Relaxed structures from a DFT study of Ni at the coincidence interface of Ru(0001) with Al-terminated α-Al2O3(0001)

They can include metastable forms and reference structures, such as a clean host or a free molecule. Learned potentials proposed many of the starting structures, and made any amorphous part.

A periodic cell (Al32NiO48Ru83), relaxed in r2SCAN with the first 28 atoms held:
164
Lattice="8.113 4.684 0 -8.113 4.684 0 0 0 24.559" pbc="T T T"
O 1.325 0.843 20.121
O 0.068 3.117 20.121
O 2.665 3.068 20.121
O -2.732 3.185 20.121
O 5.381 3.185 20.121
O -1.391 5.41 20.121
O 6.722 5.41 20.121
O -3.988 5.459 20.121
O 1.325 5.527 20.121
O 4.125 5.459 20.121
O 0.068 7.801 20.121
O 2.665 7.752 20.121
Al -1.352 2.343 20.735
Al -5.408 4.685 20.735
Al 2.705 4.685 20.735
Al -1.352 7.027 20.735
Ru 0.008 1.559 23.191
Ru 2.704 1.57 23.191
Ru -4.048 3.901 23.191
Ru -1.353 3.912 23.191
Ru 1.346 3.899 23.191
Ru 4.064 3.901 23.191
Ru 6.76 3.912 23.191
Ru -2.71 6.241 23.191
Ru 0.008 6.243 23.191
Ru 5.403 6.241 23.191
Ru 2.704 6.254 23.191
Ru 1.346 8.583 23.191
Ru -0.001 0.001 0.693
Ru -4.057 2.344 0.694
Ru -1.353 2.344 0.666
Ru 1.352 2.345 0.697
Ru 4.056 2.344 0.696
Ru -5.409 4.685 0.664
Ru -2.706 4.686 0.7
Ru 0 4.686 0.691
Ru 2.702 4.685 0.661
Ru 5.409 4.686 0.7
Ru -1.353 7.028 0.664
Ru 1.352 7.028 0.702
Ru -2.709 1.563 2.82
Ru -0.003 1.563 2.816
Ru 2.7 1.565 2.816
Ru -4.06 3.904 2.819
Ru -1.355 3.905 2.816
Ru 1.346 3.904 2.83
Ru 4.052 3.904 2.816
Ru 6.757 3.906 2.82
Ru -2.711 6.247 2.82
Ru -0.003 6.245 2.816
Ru 2.7 6.247 2.817
Ru 1.347 8.588 2.82
Ru -4.061 2.346 4.956
Ru -1.357 2.345 4.967
Ru 1.347 2.343 4.964
Ru 4.051 2.346 4.966
Ru -5.413 4.686 4.958
Ru -2.711 4.687 4.964
Ru -0.009 4.689 4.957
Ru 2.701 4.688 4.958
Ru 5.405 4.688 4.964
Ru 8.107 4.686 4.955
Ru -1.358 7.03 4.958
Ru 1.347 7.03 4.973
Ru -0.008 1.558 7.094
Ru 2.701 1.563 7.093
Ru -6.771 3.909 7.109
Ru -4.065 3.904 7.106
Ru -1.362 3.907 7.095
Ru 1.344 3.907 7.094
Ru 4.052 3.904 7.094
Ru 6.756 3.909 7.106
Ru -2.715 6.25 7.106
Ru -0.009 6.25 7.094
Ru 2.702 6.252 7.093
Ru 5.398 6.25 7.109
Ru -1.35 2.35 9.235
Ru 1.348 2.369 9.206
Ru -5.418 4.688 9.235
Ru -2.718 4.69 9.23
Ru 0.005 4.681 9.217
Ru 2.679 4.674 9.206
Ru 5.402 4.691 9.233
Ru -1.363 7.036 9.231
Ru 1.346 7.022 9.233
Ru -4.063 2.35 9.251
Ru 4.042 2.35 9.252
Ru 8.104 4.686 9.252
Ni 1.361 3.896 11.226
Ru -2.647 1.531 11.287
Ru 2.626 1.556 11.283
Ru 0.022 1.664 11.279
Ru -1.416 3.877 11.281
Ru 6.68 3.877 11.284
Ru -4.066 3.986 11.284
Ru 4.033 3.972 11.282
Ru -2.654 6.211 11.284
Ru 2.624 6.181 11.278
Ru -0.001 6.309 11.28
Ru 1.404 8.544 11.288
Al 0.057 4.647 13.208
Al -0.002 0.006 13.27
Al 4.046 2.347 13.284
Al 4.048 7.021 13.271
O 2.573 1.52 13.577
O 0.034 1.691 13.58
O -1.455 3.879 13.574
O 6.635 3.862 13.572
O -4.024 4.028 13.573
O 4.087 4.036 13.583
O -2.615 6.155 13.571
O 2.574 6.199 13.583
O 5.506 6.158 13.568
O 0.035 6.343 13.574
O 1.443 8.491 13.573
O 1.443 3.797 13.691
Al -1.348 2.349 14.565
Al -5.409 4.683 14.566
Al 2.703 4.679 14.591
Al -1.344 7.014 14.558
Al -2.695 4.684 14.823
Al 5.412 4.681 14.831
Al 1.352 7.014 14.832
Al 1.353 2.354 14.854
O -1.338 0.872 15.728
O -2.629 3.066 15.727
O -5.395 3.217 15.732
O -6.681 5.405 15.74
O -4.141 5.427 15.732
O 3.978 5.429 15.738
O -1.34 5.562 15.742
O -2.622 7.744 15.732
O -0.086 7.767 15.729
O -0.101 3.07 15.77
O 2.73 3.216 15.769
O 1.444 5.418 15.773
Al -4.052 2.342 16.692
Al 0.002 4.685 16.695
Al -4.049 7.023 16.698
Al 0 9.365 16.691
Al -1.343 2.346 17.184
Al -5.408 4.684 17.184
Al 2.705 4.682 17.195
Al -1.351 7.023 17.18
O -4.033 3.794 17.945
O 6.847 3.975 17.944
O -2.808 6.282 17.948
O 5.309 6.285 17.945
O 1.248 8.621 17.945
O 0.023 1.446 17.95
O 2.792 1.632 17.952
O 4.084 3.795 17.954
O 1.246 3.939 17.956
O -1.269 3.979 17.951
O 0.021 6.137 17.951
O 2.796 6.32 17.953
Al 1.353 2.341 19.021
Al -2.703 4.684 19.02
Al 5.411 4.685 19.019
Al 1.353 7.026 19.019
Al 0.001 0 19.274
Al -4.056 2.343 19.274
Al 4.057 2.343 19.277
Al 0 4.685 19.276

A periodic cell (Al32NiO48Ru83, net moment 1.7 μB), relaxed in r2SCAN with the first 28 atoms held:
164
Lattice="8.113 4.684 0 -8.113 4.684 0 0 0 24.559" pbc="T T T"
O 1.325 0.843 20.121
O 0.068 3.117 20.121
O 2.665 3.068 20.121
O -2.732 3.185 20.121
O 5.381 3.185 20.121
O -1.391 5.41 20.121
O 6.722 5.41 20.121
O -3.988 5.459 20.121
O 1.325 5.527 20.121
O 4.125 5.459 20.121
O 0.068 7.801 20.121
O 2.665 7.752 20.121
Al -1.352 2.343 20.735
Al -5.408 4.685 20.735
Al 2.705 4.685 20.735
Al -1.352 7.027 20.735
Ru 0.008 1.559 23.191
Ru 2.704 1.57 23.191
Ru -4.048 3.901 23.191
Ru -1.353 3.912 23.191
Ru 1.346 3.899 23.191
Ru 4.064 3.901 23.191
Ru 6.76 3.912 23.191
Ru -2.71 6.241 23.191
Ru 0.008 6.243 23.191
Ru 5.403 6.241 23.191
Ru 2.704 6.254 23.191
Ru 1.346 8.583 23.191
Ru 0.002 0.001 0.692
Ru -4.055 2.343 0.697
Ru -1.351 2.344 0.662
Ru 1.354 2.343 0.702
Ru 4.057 2.343 0.692
Ru -5.409 4.685 0.662
Ru -2.702 4.684 0.701
Ru 0.001 4.685 0.692
Ru 2.705 4.684 0.662
Ru 5.409 4.684 0.701
Ru -1.351 7.027 0.666
Ru 1.353 7.028 0.701
Ru -2.705 1.561 2.819
Ru 0 1.559 2.819
Ru 2.705 1.563 2.819
Ru -6.763 3.905 2.824
Ru -4.057 3.904 2.82
Ru -1.351 3.904 2.825
Ru 1.35 3.904 2.819
Ru 4.055 3.901 2.824
Ru 6.761 3.906 2.82
Ru -2.707 6.245 2.819
Ru 0.001 6.243 2.82
Ru 2.703 6.245 2.819
Ru -0.003 0.001 4.961
Ru -4.056 2.342 4.956
Ru -1.352 2.34 4.963
Ru 1.353 2.342 4.97
Ru -5.406 4.686 4.963
Ru -2.703 4.684 4.968
Ru 0.003 4.687 4.961
Ru 2.702 4.687 4.963
Ru 5.408 4.684 4.967
Ru -4.055 7.023 4.962
Ru -1.352 7.027 4.958
Ru 1.353 7.027 4.968
Ru 0.016 1.567 7.082
Ru 2.689 1.572 7.082
Ru -4.056 3.898 7.101
Ru -1.353 3.904 7.101
Ru 1.349 3.885 7.082
Ru 4.056 3.902 7.101
Ru 6.759 3.902 7.099
Ru -2.703 6.245 7.1
Ru -0.001 6.246 7.099
Ru 2.707 6.249 7.101
Ru 5.403 6.246 7.101
Ru 1.35 8.587 7.101
Ru 0.01 0.01 9.241
Ru -4.056 2.342 9.247
Ru -1.336 2.345 9.228
Ni 1.354 2.344 9.214
Ru 4.043 2.346 9.241
Ru -5.418 4.697 9.228
Ru -2.706 4.686 9.228
Ru 0.003 4.669 9.241
Ru 2.699 4.67 9.228
Ru 5.411 4.686 9.229
Ru -1.351 7.027 9.233
Ru 1.354 7.024 9.228
Ru -2.643 1.53 11.279
Ru 2.626 1.548 11.267
Ru 0.028 1.636 11.266
Ru 1.403 3.843 11.266
Ru -1.414 3.873 11.279
Ru 6.702 3.872 11.28
Ru -4.06 3.973 11.279
Ru 4.061 3.972 11.278
Ru -2.647 6.21 11.279
Ru 2.647 6.209 11.28
Ru 0.004 6.31 11.278
Ru 1.409 8.549 11.278
Al 0 0.011 13.26
Al -4.056 2.343 13.273
Al 0.009 4.68 13.261
Al -4.064 7.021 13.26
O 2.575 1.528 13.596
O 0.036 1.692 13.597
O 1.447 3.808 13.596
O -1.474 3.87 13.58
O 6.638 3.87 13.58
O -4.025 4.032 13.581
O 4.09 4.027 13.58
O -2.612 6.156 13.58
O 2.578 6.209 13.581
O 5.505 6.155 13.581
O 0.033 6.37 13.58
O 1.443 8.498 13.58
Al -1.35 2.344 14.572
Al -5.41 4.685 14.572
Al 2.706 4.683 14.572
Al -1.352 7.027 14.567
Al 1.353 2.342 14.842
Al -2.704 4.686 14.833
Al 5.41 4.684 14.833
Al 1.351 7.026 14.832
O -1.342 0.877 15.742
O -2.628 3.067 15.737
O -0.091 3.085 15.748
O -5.397 3.217 15.737
O 2.717 3.221 15.748
O -6.681 5.405 15.748
O -4.144 5.426 15.742
O 1.431 5.409 15.742
O 3.97 5.428 15.737
O -1.34 5.562 15.739
O -2.625 7.749 15.739
O -0.089 7.768 15.739
Al -0.001 0 16.695
Al -4.056 2.342 16.694
Al 0 4.686 16.695
Al -4.055 7.026 16.695
Al -1.35 2.343 17.188
Al -5.409 4.686 17.188
Al 2.705 4.683 17.188
Al -1.352 7.027 17.186
O -4.035 3.794 17.948
O 4.08 3.794 17.949
O -1.268 3.979 17.949
O 6.846 3.977 17.948
O 0.022 6.136 17.948
O -2.809 6.283 17.948
O 2.79 6.319 17.948
O 5.303 6.283 17.948
O 1.246 8.623 17.949
O 0.022 1.451 17.95
O 2.79 1.636 17.95
O 1.246 3.941 17.95
Al 1.353 2.343 19.021
Al -2.704 4.685 19.021
Al 5.41 4.685 19.021
Al 1.353 7.026 19.021
Al 0.001 0.001 19.277
Al -4.056 2.343 19.276
Al 4.057 2.343 19.277
Al 0.001 4.685 19.277

A periodic cell (Al32NiO48Ru83, net moment 1.5 μB), relaxed in r2SCAN with the first 28 atoms held:
164
Lattice="8.113 4.684 0 -8.113 4.684 0 0 0 24.559" pbc="T T T"
O 1.325 0.843 20.121
O 0.068 3.117 20.121
O 2.665 3.068 20.121
O -2.732 3.185 20.121
O 5.381 3.185 20.121
O -1.391 5.41 20.121
O 6.722 5.41 20.121
O -3.988 5.459 20.121
O 1.325 5.527 20.121
O 4.125 5.459 20.121
O 0.068 7.801 20.121
O 2.665 7.752 20.121
Al -1.352 2.343 20.735
Al -5.408 4.685 20.735
Al 2.705 4.685 20.735
Al -1.352 7.027 20.735
Ru 0.008 1.559 23.191
Ru 2.704 1.57 23.191
Ru -4.048 3.901 23.191
Ru -1.353 3.912 23.191
Ru 1.346 3.899 23.191
Ru 4.064 3.901 23.191
Ru 6.76 3.912 23.191
Ru -2.71 6.241 23.191
Ru 0.008 6.243 23.191
Ru 5.403 6.241 23.191
Ru 2.704 6.254 23.191
Ru 1.346 8.583 23.191
Ru 0.001 0.001 0.692
Ru -4.055 2.343 0.692
Ru -1.351 2.343 0.664
Ru 1.353 2.343 0.698
Ru 4.058 2.343 0.696
Ru -5.407 4.684 0.665
Ru -2.703 4.684 0.698
Ru 0.001 4.685 0.692
Ru 2.704 4.684 0.665
Ru 5.41 4.685 0.698
Ru -1.351 7.028 0.665
Ru 1.353 7.027 0.702
Ru 0.001 1.56 2.818
Ru 2.702 1.562 2.819
Ru -6.763 3.904 2.82
Ru -4.054 3.901 2.824
Ru -1.352 3.905 2.818
Ru 1.349 3.902 2.824
Ru 4.058 3.903 2.819
Ru 6.76 3.907 2.825
Ru -2.705 6.244 2.819
Ru -0.001 6.243 2.819
Ru 2.705 6.247 2.82
Ru 5.406 6.245 2.818
Ru 0.004 0.001 4.961
Ru -1.352 2.343 4.965
Ru 1.353 2.339 4.969
Ru 4.056 2.342 4.956
Ru -5.407 4.684 4.962
Ru -2.701 4.687 4.969
Ru -0.003 4.687 4.962
Ru 2.704 4.684 4.961
Ru 5.405 4.686 4.969
Ru -1.352 7.027 4.962
Ru 1.352 7.026 4.963
Ru 4.056 7.023 4.961
Ru -2.69 1.573 7.082
Ru -0.018 1.568 7.082
Ru -4.058 3.902 7.101
Ru -1.351 3.885 7.082
Ru 1.351 3.905 7.101
Ru 4.054 3.898 7.101
Ru 6.761 3.903 7.101
Ru -5.404 6.246 7.101
Ru -2.709 6.25 7.101
Ru 0 6.247 7.099
Ru 2.702 6.245 7.099
Ru 1.352 8.586 7.099
Ru -0.011 0.011 9.24
Ru -4.043 2.346 9.241
Ni -1.35 2.343 9.22
Ru 1.337 2.345 9.226
Ru 4.056 2.342 9.247
Ru -5.41 4.687 9.23
Ru -2.698 4.669 9.226
Ru -0.003 4.671 9.241
Ru 2.708 4.686 9.23
Ru 5.42 4.697 9.226
Ru -1.352 7.024 9.23
Ru 1.353 7.027 9.232
Ru -2.627 1.542 11.266
Ru 2.64 1.537 11.279
Ru -0.02 1.637 11.266
Ru -1.408 3.847 11.268
Ru 1.41 3.867 11.278
Ru 6.7 3.873 11.278
Ru -4.053 3.972 11.277
Ru 4.068 3.973 11.279
Ru -2.65 6.201 11.278
Ru 2.643 6.217 11.28
Ru 0.006 6.313 11.28
Ru 1.406 8.551 11.279
Al 0.001 0.01 13.26
Al -4.048 2.337 13.259
Al 4.057 2.343 13.272
Al -0.008 4.681 13.259
O 2.578 1.527 13.581
O 0.033 1.692 13.595
O 1.443 3.815 13.579
O -1.481 3.866 13.595
O 6.638 3.87 13.579
O -4.024 4.027 13.579
O 4.09 4.032 13.581
O -2.609 6.153 13.581
O 2.582 6.213 13.58
O 5.506 6.153 13.595
O 0.033 6.37 13.58
O 1.443 8.498 13.58
Al -1.351 2.343 14.579
Al -5.408 4.683 14.568
Al 2.703 4.686 14.568
Al -1.35 7.027 14.568
Al 1.35 2.343 14.835
Al -2.703 4.683 14.835
Al 5.41 4.687 14.835
Al 1.353 7.027 14.831
O -1.341 0.877 15.747
O -2.626 3.067 15.747
O -0.087 3.085 15.747
O -5.397 3.219 15.739
O 2.716 3.219 15.737
O -6.681 5.407 15.742
O -4.144 5.427 15.737
O 1.43 5.408 15.739
O 3.966 5.426 15.742
O -1.34 5.563 15.742
O -2.627 7.75 15.737
O -0.088 7.769 15.739
Al 0.001 0 16.695
Al -4.057 2.343 16.695
Al 4.057 2.343 16.694
Al 0.001 4.685 16.695
Al -1.352 2.343 17.191
Al -5.409 4.685 17.186
Al 2.705 4.686 17.186
Al -1.351 7.026 17.186
O 2.79 1.636 17.947
O -4.036 3.795 17.948
O 4.079 3.794 17.947
O 1.248 3.941 17.948
O 6.846 3.976 17.948
O 0.023 6.136 17.948
O -2.81 6.283 17.947
O 2.789 6.32 17.948
O 1.246 8.624 17.948
O 0.023 1.451 17.95
O -1.267 3.978 17.95
O 5.302 6.282 17.95
Al 1.353 2.343 19.021
Al -2.704 4.685 19.021
Al 5.409 4.684 19.021
Al 1.353 7.027 19.021
Al 0.001 0.001 19.277
Al -4.056 2.343 19.277
Al 4.057 2.343 19.276
Al 0.001 4.685 19.277

A periodic cell (Al32NiO48Ru83, net moment 1.8 μB), relaxed in r2SCAN with the first 28 atoms held:
164
Lattice="8.113 4.684 0 -8.113 4.684 0 0 0 24.559" pbc="T T T"
O 1.325 0.843 20.121
O 0.068 3.117 20.121
O 2.665 3.068 20.121
O -2.732 3.185 20.121
O 5.381 3.185 20.121
O -1.391 5.41 20.121
O 6.722 5.41 20.121
O -3.988 5.459 20.121
O 1.325 5.527 20.121
O 4.125 5.459 20.121
O 0.068 7.801 20.121
O 2.665 7.752 20.121
Al -1.352 2.343 20.735
Al -5.408 4.685 20.735
Al 2.705 4.685 20.735
Al -1.352 7.027 20.735
Ru 0.008 1.559 23.191
Ru 2.704 1.57 23.191
Ru -4.048 3.901 23.191
Ru -1.353 3.912 23.191
Ru 1.346 3.899 23.191
Ru 4.064 3.901 23.191
Ru 6.76 3.912 23.191
Ru -2.71 6.241 23.191
Ru 0.008 6.243 23.191
Ru 5.403 6.241 23.191
Ru 2.704 6.254 23.191
Ru 1.346 8.583 23.191
Ru 0.001 0.001 0.697
Ru -4.054 2.342 0.696
Ru -1.351 2.342 0.662
Ru 1.353 2.342 0.698
Ru 4.056 2.342 0.696
Ru -5.408 4.686 0.662
Ru -2.703 4.685 0.703
Ru 0.001 4.686 0.696
Ru 2.705 4.685 0.666
Ru 5.41 4.685 0.698
Ru -1.351 7.027 0.663
Ru 1.353 7.027 0.698
Ru 0.001 1.561 2.819
Ru 2.702 1.562 2.825
Ru -4.058 3.902 2.82
Ru -1.352 3.904 2.82
Ru 1.349 3.902 2.82
Ru 4.057 3.902 2.82
Ru 6.759 3.904 2.819
Ru -2.706 6.246 2.82
Ru 0.001 6.246 2.825
Ru 2.704 6.248 2.82
Ru 5.408 6.244 2.825
Ru 1.351 8.586 2.819
Ru 0 0 4.963
Ru -4.055 2.342 4.96
Ru -1.349 2.344 4.962
Ru 1.349 2.345 4.969
Ru 4.055 2.341 4.96
Ru -5.408 4.681 4.963
Ru -2.704 4.685 4.963
Ru 0 4.685 4.96
Ru 2.704 4.684 4.958
Ru 5.408 4.681 4.968
Ru -1.355 7.028 4.962
Ru 1.356 7.029 4.968
Ru 0 1.539 7.085
Ru -2.709 1.564 7.101
Ru 2.707 1.563 7.101
Ru -4.053 3.899 7.1
Ru -1.352 3.908 7.1
Ru 1.35 3.91 7.1
Ru 4.052 3.899 7.1
Ru 6.779 3.915 7.085
Ru -2.71 6.244 7.1
Ru -0.001 6.24 7.101
Ru 2.709 6.244 7.1
Ru 1.332 8.598 7.085
Ru -4.058 2.343 9.245
Ru -1.347 2.331 9.227
Ru 1.348 2.332 9.226
Ru 4.058 2.343 9.245
Ru -5.42 4.686 9.227
Ru -2.704 4.685 9.232
Ru 0 4.682 9.245
Ru 2.705 4.685 9.234
Ru 5.421 4.686 9.226
Ru -1.344 7.037 9.227
Ru 1.345 7.037 9.226
Ni 0 0.001 9.25
Ru 2.643 1.531 11.277
Ru 0.004 1.624 11.271
Ru -1.413 3.868 11.281
Ru 1.41 3.862 11.281
Ru 6.706 3.876 11.273
Ru -4.056 3.974 11.28
Ru 4.065 3.975 11.281
Ru -2.643 6.211 11.28
Ru 2.639 6.218 11.281
Ru 5.466 6.208 11.277
Ru 0.004 6.315 11.276
Ru 1.404 8.553 11.272
Al 0.001 0.001 13.261
Al -4.056 2.343 13.27
Al 4.057 2.342 13.269
Al 0.001 4.685 13.27
O 2.578 1.526 13.581
O 0.034 1.686 13.59
O 1.447 3.812 13.583
O -1.478 3.868 13.582
O 6.637 3.871 13.59
O -4.024 4.032 13.583
O 4.09 4.031 13.583
O -2.609 6.155 13.582
O 2.578 6.211 13.582
O 5.504 6.154 13.582
O 0.033 6.373 13.582
O 1.443 8.497 13.59
Al -1.351 2.341 14.571
Al -5.409 4.684 14.571
Al 2.705 4.685 14.57
Al -1.351 7.028 14.571
Al 1.352 2.341 14.835
Al -2.704 4.685 14.834
Al 5.411 4.684 14.835
Al 1.352 7.028 14.835
O -1.341 0.879 15.744
O -2.627 3.066 15.739
O -0.088 3.086 15.741
O -5.396 3.219 15.741
O 2.716 3.219 15.739
O -6.681 5.408 15.744
O -4.144 5.428 15.739
O 1.43 5.408 15.739
O 3.969 5.427 15.739
O -1.34 5.561 15.739
O -2.627 7.749 15.741
O -0.089 7.767 15.744
Al 0.001 0.001 16.696
Al -4.056 2.343 16.695
Al 4.057 2.342 16.695
Al 0 4.685 16.695
Al -1.352 2.342 17.188
Al -5.409 4.685 17.188
Al 2.705 4.685 17.188
Al -1.351 7.027 17.188
O 0.022 1.452 17.949
O 2.79 1.636 17.949
O -4.035 3.794 17.948
O 4.079 3.794 17.948
O 1.247 3.941 17.948
O -1.267 3.977 17.948
O 6.846 3.978 17.949
O 0.022 6.135 17.949
O -2.809 6.282 17.948
O 2.79 6.32 17.948
O 5.303 6.283 17.949
O 1.246 8.624 17.949
Al 1.353 2.343 19.022
Al -2.704 4.685 19.021
Al 5.409 4.685 19.022
Al 1.353 7.027 19.022
Al 0.001 0.001 19.277
Al -4.056 2.343 19.277
Al 4.057 2.343 19.277
Al 0.001 4.685 19.277

A slab (Al32NiO48Ru83), relaxed in r2SCAN with the first 28 atoms held:
164
Lattice="8.113 4.684 0 -8.113 4.684 0 0 0 35.43" pbc="T T F"
O 1.324 0.843 13.208
O 0.068 3.117 13.208
O 2.665 3.068 13.208
O -2.732 3.185 13.208
O 5.381 3.185 13.208
O -1.392 5.41 13.208
O 6.721 5.41 13.208
O -3.989 5.459 13.208
O 1.324 5.527 13.208
O 4.124 5.459 13.208
O 0.068 7.801 13.208
O 2.665 7.752 13.208
Al -1.352 2.343 13.822
Al -5.409 4.685 13.822
Al 2.704 4.685 13.822
Al -1.352 7.027 13.822
Ru 0.008 1.559 16.278
Ru 2.703 1.57 16.278
Ru -4.049 3.901 16.278
Ru -1.353 3.912 16.278
Ru 1.346 3.899 16.278
Ru 4.064 3.901 16.278
Ru 6.76 3.912 16.278
Ru -2.711 6.241 16.278
Ru 0.008 6.243 16.278
Ru 5.402 6.241 16.278
Ru 2.703 6.254 16.278
Ru 1.346 8.583 16.278
Al 0 0.001 6.501
Al -4.056 2.343 6.501
Al 4.057 2.343 6.501
Al 0 4.685 6.501
O 2.595 1.543 6.692
O 0.039 1.667 6.692
O 1.423 3.818 6.692
O -1.462 3.886 6.692
O 6.651 3.886 6.692
O -4.018 4.009 6.692
O 4.096 4.009 6.692
O -2.633 6.16 6.692
O 2.595 6.227 6.692
O 5.48 6.16 6.692
O 0.039 6.351 6.692
O 1.423 8.502 6.692
Al -1.352 2.343 7.596
Al -5.409 4.685 7.596
Al 2.705 4.685 7.596
Al -1.352 7.027 7.596
Al 1.352 2.343 7.853
Al -2.704 4.685 7.853
Al 5.409 4.685 7.853
Al 1.352 7.027 7.853
O -1.35 0.883 8.86
O -2.617 3.071 8.86
O -0.089 3.074 8.86
O -5.407 3.225 8.86
O 2.706 3.225 8.86
O -6.673 5.413 8.86
O -4.145 5.416 8.86
O 1.44 5.413 8.86
O 3.968 5.416 8.86
O -1.35 5.567 8.86
O -2.617 7.755 8.86
O -0.089 7.758 8.86
Al 0 0.001 9.742
Al -4.056 2.343 9.742
Al 4.057 2.343 9.742
Al 0 4.685 9.742
Al -1.352 2.343 10.195
Al -5.409 4.685 10.195
Al 2.704 4.685 10.195
Al -1.352 7.027 10.195
O 0.01 1.455 11.06
O 2.792 1.625 11.059
O -4.046 3.797 11.06
O 4.067 3.797 11.06
O 1.254 3.949 11.059
O -1.264 3.967 11.059
O 6.849 3.967 11.06
O 0.01 6.139 11.06
O -2.802 6.291 11.059
O 2.792 6.309 11.059
O 5.311 6.291 11.059
O 1.254 8.633 11.059
Al 1.352 2.343 12.045
Al -2.704 4.685 12.045
Al 5.409 4.685 12.045
Al 1.352 7.027 12.045
Al 0 0.001 12.316
Al -4.056 2.343 12.316
Al 4.057 2.343 12.316
Al 0 4.685 12.316
Ru 0.001 0.001 18.331
Ru -4.055 2.343 18.331
Ru -1.351 2.343 18.306
Ru 1.353 2.344 18.331
Ru 4.057 2.344 18.331
Ru -5.408 4.684 18.306
Ru -2.704 4.685 18.334
Ru 0.001 4.685 18.327
Ru 2.704 4.684 18.303
Ru 5.41 4.686 18.334
Ru -1.352 7.027 18.306
Ru 1.353 7.027 18.334
Ru -2.705 1.562 20.462
Ru 0 1.562 20.458
Ru 2.703 1.563 20.458
Ru -4.057 3.903 20.459
Ru -1.352 3.903 20.458
Ru 1.351 3.903 20.467
Ru 4.055 3.903 20.459
Ru 6.76 3.904 20.459
Ru -2.706 6.245 20.461
Ru 0 6.245 20.458
Ru 2.703 6.245 20.459
Ru 1.351 8.587 20.462
Ru -4.056 2.343 22.599
Ru -1.352 2.342 22.605
Ru 1.352 2.342 22.601
Ru 4.056 2.342 22.608
Ru -5.408 4.684 22.596
Ru -2.706 4.684 22.6
Ru -0.001 4.685 22.6
Ru 2.704 4.684 22.596
Ru 5.41 4.684 22.6
Ru 8.112 4.683 22.599
Ru -1.353 7.027 22.596
Ru 1.352 7.026 22.609
Ru -2.705 1.561 24.744
Ru 0.002 1.559 24.737
Ru 2.701 1.559 24.737
Ru -6.761 3.905 24.744
Ru -4.056 3.904 24.737
Ru -1.353 3.906 24.737
Ru 1.352 3.904 24.734
Ru 4.056 3.907 24.737
Ru 6.761 3.904 24.737
Ru -2.704 6.245 24.744
Ru -0.004 6.244 24.737
Ru 2.707 6.244 24.737
Ru -4.053 2.348 26.879
Ru -1.346 2.346 26.869
Ru 4.054 2.346 26.871
Ru 1.354 2.364 26.856
Ru -5.404 4.682 26.877
Ru -2.707 4.685 26.879
Ru 0.019 4.675 26.856
Ru 2.688 4.675 26.854
Ru 5.415 4.684 26.879
Ru -1.352 7.032 26.877
Ru 1.354 7.022 26.871
Ru -0.001 9.366 26.879
Ru -2.703 1.563 28.918
Ru 0.013 1.562 28.91
Ru 2.692 1.565 28.91
Ru -6.759 3.903 28.918
Ru -4.055 3.905 28.916
Ru -1.346 3.915 28.91
Ni 1.354 3.904 28.892
Ru 4.052 3.914 28.911
Ru 6.762 3.904 28.917
Ru -2.704 6.247 28.918
Ru -0.003 6.233 28.91
Ru 2.712 6.237 28.91
